Calculated properties

- bare W(110), reaction [C4H10O3Si]H* + HfCp(NMe2)3 → [C4H10O3Si]Hf(C5H5)(NMe2)2* + HNMe2 (HfCp(NMe2)3 = (cyclopentadienyl)tris(dimethylamido)hafnium) at a full inhibitor layer of butyltrihydroxysilane (bound by Si(nBu)(OH)3 → SiC4H11O3* + ½ H2; 5.4 per nm²), less one molecule per cell,, 1.48 nm² cell: r²SCAN+rVV10 (remark: an unconfirmed saddle; the reference layer relaxed to a lower form) TS bond length of the reacting H–N pair 1.07 Å, TS bond length of the reacting Hf–O pair 2.95 Å, TS bond length of the reacting O–H pair 1.58 Å, TS bond length of the reacting Hf–N pair 2.26 Å
- amorphous SiO2 with 4.1 OH per nm², reaction O-H* + Hf(NMe2)4 → O-Hf(NMe2)3* + HNMe2 (Hf(NMe2)4 = tetrakis(dimethylamido)hafnium) at a full inhibitor layer of (dimethylamino)dimethyl(octyl)silane (bound by SiMe2(nOct)(NMe2) + H* → SiC10H23* + C2H7N; 2.8 per nm²), less one molecule per cell,, 1.45 nm² cell: r²SCAN+rVV10 (remark: one patch of a glass that a learned potential made; the reference layer relaxed to a lower form; the slab has a lower form) TS bond length of the reacting H–N pair 1.46 Å, TS bond length of the reacting Hf–O pair 2.85 Å, TS bond length of the reacting O–H pair 1.10 Å, TS bond length of the reacting Hf–N pair 2.14 Å